{"formula": "reaction Al(N(CH3)2)(dmap)* → Al(N(CH3)2)* + dmap* on Al/Ni-terminated NiAl(110)", "case": "dmap: 1-dimethylamino-2-propoxide", "xc": "rev-vdW-DF2", "remark": "a much lower path may exist; DFT didn't follow the whole path", "d(Al–N) at the transition state for the bond being cleaved [Å]": 3.27, "imaginary frequency of the transition state (magnitude, rigid slab) [cm^-1]": 35, "transition-state net Bader charge of the adsorbate [e]": -0.11, "ZPVE correction to the forward barrier height [eV]": -0.09}
{"formula": "reaction Al(Me-amd)(C2H5)* → Al(C2H5)* + Me-amd* on Al-terminated θ-CuAl2(001)", "case": "Me-amd: N,N'-dimethylacetamidinate", "xc": "rev-vdW-DF2", "remark": "the saddle has no imaginary mode on a rigid slab; DFT didn't follow the whole path", "d(Al–N) at the transition state for the bond being cleaved [Å]": 3.52, "ZPVE correction to the forward barrier height [eV]": -0.05}
{"formula": "dissociation of adsorbed Al(N(CH3)2)2Br into adsorbed Al(N(CH3)2)Br and N(CH3)2 on Al/Sc-terminated Al3Sc(111)", "xc": "rev-vdW-DF2", "d(Al–N) at the transition state for the bond being cleaved [Å]": 2.83, "imaginary frequency of the transition state (magnitude, rigid slab) [cm^-1]": 77, "transition-state net Bader charge of the adsorbate [e]": -1.34, "ZPVE correction to the forward barrier height [eV]": -0.07}